crystal  symmetry  case  functional  remark  result
rhombohedral RbSn2P3O12  #148  V_Sn center, Wyckoff 6c, x = 0, y = 0, z = 0.34, in the chemical potential limit that most favors the defect  r²SCAN with HSE06 band edges  -  defect formation energy of the +1 charge state for EF at the valence band edge 6.75 eV; defect formation energy of the 0 charge state for EF at the valence band edge 8.60 eV; defect formation energy of the -2 charge state for EF at the valence band edge 13.98 eV; defect formation energy of the -3 charge state for EF at the valence band edge 16.29 eV; defect formation energy of the -4 charge state for EF at the valence band edge 20.79 eV
O1-NiO2  #164  Cu_i center  r²SCAN+rVV10 with HSE06 band edges  further charges may be stable  ZPL energy for hole capture by the +1 charge state 1.29 eV; relaxation energy for hole capture in charge state +1 0.16 eV; peak photon energy emitted if hole capture by the +1 charge state is radiative 1.14 eV; PL band width W(300 K) for hole capture by the +1 state 0.21 eV